We ran HSE06+SOC on CuP10 (P-1) and found that its intrinsic carrier density at 900 K is 9.3e+15 cm⁻³.
We ran r2SCAN+SOC on YBi₂O₄Br (P4/mmm) and found that its intrinsic carrier density at 900 K is 3.9e+15 cm⁻³.
We ran r2SCAN+SOC on BaCaZnSb₂ (Cmc2₁) (remark: The undoped crystal's own electrons and holes change the coefficient by 10 μV/K or more up to 10¹⁸ per cm³ at 300 K, up to 10¹⁹ at 600 K and up to 10¹⁹ at 900 K, and the second set's often at heavier doping and lower temperature too. Those values, of which some even have their sign reversed, hang on the gap, and on giving electrons and holes the same relaxation time. r2SCAN usually makes a gap too narrow. HSE06 gives these bands a gap of 0.36 eV) and found that its intrinsic carrier density at 300 K is 1e+17 cm⁻³, its intrinsic carrier density at 600 K is 2.5e+18 cm⁻³ and its intrinsic carrier density at 900 K is 1e+19 cm⁻³.
When PbPdO₂ (lead palladium oxide) (Imma) is calculated with r2SCAN+SOC (remark: The undoped crystal's own electrons and holes change the coefficient by 10 μV/K or more up to 10¹⁹ per cm³ at 300 K, up to 10²⁰ at 600 K and up to 10²⁰ at 900 K, and the second set's often at heavier doping and lower temperature too. Those values hang on the overlap, and on giving electrons and holes the same relaxation time. r2SCAN can close a real gap. HSE06 gives these bands a gap of 0.94 eV), the intrinsic carrier density at 300 K is 1.2e+19 cm⁻³, the intrinsic carrier density at 600 K is 3.5e+19 cm⁻³ and the intrinsic carrier density at 900 K is 7.2e+19 cm⁻³.